At the optB86b-vdW on r2SCAN geometries level, vacancy-mediated Au diffusion in cubic NiSi<sub>2</sub> (nickel disilicide) (No. 225) (on Si's site, paired with a vacancy of Si) (remark: not checked against measurements) shows a solute–vacancy binding enthalpy at 0 K (positive when the pair is bound) of -0.26 eV.
According to PBEsol on r2SCAN geometries, vacancy-mediated La diffusion in tetragonal IrO<sub>2</sub> (iridium oxide) (No. 136) (on Ir's site, paired with a vacancy of Ir) (remark: not checked against measurements; a structure wasn't relaxed in its final electronic state; the host rearranges differently round the pair and the lone vacancy) has a solute–vacancy binding enthalpy at 0 K (positive when the pair is bound) of 1.22 eV.
According to PBEsol on r2SCAN geometries, vacancy-mediated Cd diffusion in hexagonal MoC (molybdenum monocarbide) (No. 187) (on C's site, paired with a vacancy of C) (remark: not checked against measurements; the host rearranges differently round the pair and the lone vacancy) has a solute–vacancy binding enthalpy at 0 K (positive when the pair is bound) of 0.55 eV.
According to RPBE on r2SCAN geometries, vacancy-mediated Na diffusion in tetragonal NbAl<sub>3</sub> (niobium trialuminide) (No. 139) (on Al's site, paired with a vacancy of Al) (remark: not checked against measurements) has a solute–vacancy binding enthalpy at 0 K (positive when the pair is bound) of -0.09 eV.
At the RPBE on r2SCAN geometries level, Rh migration by the vacancy mechanism in HfB2 (P6/mmm) (on Hf's site, paired with a vacancy of Hf) (remark: not checked against measurements; may not be converged with the cell's size) shows a solute–vacancy binding enthalpy at 0 K (positive when the pair is bound) of 0.42 eV.
According to optB86b-vdW on r2SCAN geometries, vacancy-mediated Cd diffusion in trigonal Ta<sub>2</sub>N (ditantalum nitride) (No. 162) (on Ta's site, paired with a vacancy of Ta) (remark: not checked against measurements) has a solute–vacancy binding enthalpy at 0 K (positive when the pair is bound) of 0.47 eV.
According to r2SCAN, vacancy-mediated Na diffusion in cubic TiC (titanium carbide) (No. 225) (on Ti's site, paired with a vacancy of Ti) (remark: not checked against measurements) has a solute–vacancy binding enthalpy at 0 K (positive when the pair is bound) of 2.30 eV.
According to PBEsol on r2SCAN geometries, Os migration by the vacancy mechanism in NiAl (Pm-3m) (on Ni's site, paired with a vacancy of Ni) (remark: not checked against measurements) has a solute–vacancy binding enthalpy at 0 K (positive when the pair is bound) of 0.05 eV.
According to PBEsol on r2SCAN geometries, vacancy-mediated Sn diffusion in hexagonal TiB<sub>2</sub> (titanium diboride) (No. 191) (on Ti's site, paired with a vacancy of Ti) (remark: not checked against measurements; may not be converged with the cell's size) has a solute–vacancy binding enthalpy at 0 K (positive when the pair is bound) of 0.56 eV.
At the PBEsol on r2SCAN geometries level, the Sb–vacancy pair moving on the N sublattice in tetragonal TiAlN<sub>2</sub> (No. 141) (an ordered alloy) (remark: not checked against measurements) shows a solute–vacancy binding enthalpy at 0 K (positive when the pair is bound) of 0.88 eV.
According to PBEsol on r2SCAN geometries, vacancy-mediated Ru diffusion in hexagonal Pd<sub>2</sub>Si (palladium silicide) (No. 189) (on Pd's site, paired with a vacancy of Pd) (remark: not checked against measurements) has a solute–vacancy binding enthalpy at 0 K (positive when the pair is bound) of 0.13 eV.
At the RPBE on r2SCAN geometries level, vacancy-mediated Ag diffusion in cubic OsAl (No. 221) (on Os's site, paired with a vacancy of Os) (remark: not checked against measurements) shows a solute–vacancy binding enthalpy at 0 K (positive when the pair is bound) of 0.27 eV.
According to RPBE on r2SCAN geometries, Ga migration by the vacancy mechanism in TaN (P-6m2) (on N's site, paired with a vacancy of N) (remark: not checked against measurements; may not be converged with the cell's size) has a solute–vacancy binding enthalpy at 0 K (positive when the pair is bound) of 0.78 eV.
According to r2SCAN, vacancy-mediated Ag diffusion in orthorhombic IrSi (iridium monosilicide) (No. 62) (on Ir's site, paired with a vacancy of Ir, axes b < a < c) (remark: not checked against measurements) has a solute–vacancy binding enthalpy at 0 K (positive when the pair is bound) of 0.06 eV.
At the PBEsol on r2SCAN geometries level, vacancy-mediated Pt diffusion in hexagonal VN (vanadium nitride) (No. 187) (on N's site, paired with a vacancy of N) (remark: not checked against measurements; may not be converged with the cell's size) shows a solute–vacancy binding enthalpy at 0 K (positive when the pair is bound) of 1.21 eV.
At the optB86b-vdW on r2SCAN geometries level, Nb migration by the vacancy mechanism in HfC (Fm-3m) (on Hf's site, paired with a vacancy of Hf) (remark: not checked against measurements) shows a solute–vacancy binding enthalpy at 0 K (positive when the pair is bound) of 0.23 eV.
According to r2SCAN, vacancy-mediated In diffusion in tetragonal Nb<sub>4</sub>N<sub>3</sub> (No. 139) (on Nb's site, paired with a vacancy of Nb) (remark: not checked against measurements; the host rearranges differently round the pair and the lone vacancy) has a solute–vacancy binding enthalpy at 0 K (positive when the pair is bound) of 0.58 eV.
At the PBEsol on r2SCAN geometries level, vacancy-mediated Y diffusion in tetragonal Ti<sub>2</sub>N (dititanium nitride) (No. 136) (on Ti's site, paired with a vacancy of Ti) (remark: not checked against measurements) shows a solute–vacancy binding enthalpy at 0 K (positive when the pair is bound) of 0.37 eV.
At the RPBE on r2SCAN geometries level, vacancy-mediated Au diffusion in hexagonal NbSi<sub>2</sub> (niobium disilicide) (No. 180) (on Nb's site, paired with a vacancy of Nb) (remark: not checked against measurements) shows a solute–vacancy binding enthalpy at 0 K (positive when the pair is bound) of 0.29 eV.
At the PBEsol on r2SCAN geometries level, vacancy-mediated Hf diffusion in cubic Mo<sub>3</sub>Si (trimolybdenum silicide) (No. 223) (on Mo's site, paired with a vacancy of Mo) (remark: not checked against measurements) shows a solute–vacancy binding enthalpy at 0 K (positive when the pair is bound) of 0.52 eV.
At the r2SCAN level, Ca migration by the vacancy mechanism in NbB2 (P6/mmm) (on Nb's site, paired with a vacancy of Nb) (remark: not checked against measurements; the ideal crystal is unstable in this method) shows a solute–vacancy binding enthalpy at 0 K (positive when the pair is bound) of 0.04 eV.
At the optB86b-vdW on r2SCAN geometries level, vacancy-mediated Ge diffusion in cubic NbC (niobium carbide) (No. 225) (on Nb's site, paired with a vacancy of Nb) (remark: not checked against measurements) shows a solute–vacancy binding enthalpy at 0 K (positive when the pair is bound) of -0.06 eV.
At the PBEsol on r2SCAN geometries level, vacancy-mediated Si diffusion in cubic Mo<sub>3</sub>Al (No. 223) (starting from Si on Mo's site and a vacancy of Mo, whose lowest pair has Si moved to Al's site) (remark: not checked against measurements; the host rearranges differently round the pair and the lone vacancy) shows a solute–vacancy binding enthalpy at 0 K (positive when the pair is bound) of 1.30 eV.
At the optB86b-vdW on r2SCAN geometries level, vacancy-mediated Be diffusion in cubic Ni<sub>3</sub>Si (trinickel silicide) (No. 221) (on Ni's site, paired with a vacancy of Ni) (remark: not checked against measurements) shows a solute–vacancy binding enthalpy at 0 K (positive when the pair is bound) of 0.03 eV.
At the optB86b-vdW on r2SCAN geometries level, Ca migration by the vacancy mechanism in ZrB2 (P6/mmm) (on Zr's site, paired with a vacancy of Zr) (remark: not checked against measurements; may not be converged with the cell's size) shows a solute–vacancy binding enthalpy at 0 K (positive when the pair is bound) of -0.32 eV.
According to PBEsol on r2SCAN geometries, vacancy-mediated Au diffusion in cubic IrAl (No. 221) (on Al's site, paired with a vacancy of Al) (remark: not checked against measurements; may not be converged with the cell's size) has a solute–vacancy binding enthalpy at 0 K (positive when the pair is bound) of -0.20 eV.
At the optB86b-vdW on r2SCAN geometries level, Bi migration by the vacancy mechanism in Nb2N (P-31m) (on Nb's site, paired with a vacancy of Nb) (remark: not checked against measurements; the host rearranges differently round the pair and the lone vacancy) shows a solute–vacancy binding enthalpy at 0 K (positive when the pair is bound) of 1.68 eV.
At the RPBE on r2SCAN geometries level, vacancy-mediated Sn diffusion in hexagonal NbN (niobium nitride) (No. 187) (on Nb's site, paired with a vacancy of Nb) (remark: not checked against measurements) shows a solute–vacancy binding enthalpy at 0 K (positive when the pair is bound) of 0.38 eV.
At the PBEsol on r2SCAN geometries level, Ge migration by the vacancy mechanism in Mo2C (Pbcn) (on Mo's site, paired with a vacancy of Mo, axes a < c < b) (remark: not checked against measurements) shows a solute–vacancy binding enthalpy at 0 K (positive when the pair is bound) of 1.03 eV.
At the optB86b-vdW on r2SCAN geometries level, vacancy-mediated Rh diffusion in cubic ZrN (zirconium nitride) (No. 225) (on N's site, paired with a vacancy of N) (remark: not checked against measurements) shows a solute–vacancy binding enthalpy at 0 K (positive when the pair is bound) of 0.02 eV.
At the RPBE on r2SCAN geometries level, vacancy-mediated Au diffusion in cubic RuTi (No. 221) (on Ti's site, paired with a vacancy of Ti) (remark: not checked against measurements; may not be converged with the cell's size) shows a solute–vacancy binding enthalpy at 0 K (positive when the pair is bound) of -0.31 eV.
According to RPBE on r2SCAN geometries, vacancy-mediated Mn diffusion in cubic ScAl (No. 221) (on Sc's site, paired with a vacancy of Sc) (remark: not checked against measurements) has a solute–vacancy binding enthalpy at 0 K (positive when the pair is bound) of 0.14 eV.